Simulation summary

| crystal | case | theory | remark | relative enthalpy at 298 K (vs. separated reactants) [kJ mol⁻¹] |
|---|---|---|---|---|
| the reactant complex of the gas-phase reaction Ru(tmm)(CO)2 + Si(OOH)(OSiH3)3 → RuH(OOSi(OSiH3)3)(tmm)(CO)2 | singlet; second reactant: a molecular model of a hydroperoxide; surface modeled: silica; tmm: trimethylenemethane | ωB97M-V//ωB97X-D3(BJ) | not checked against measurements | -140.1 |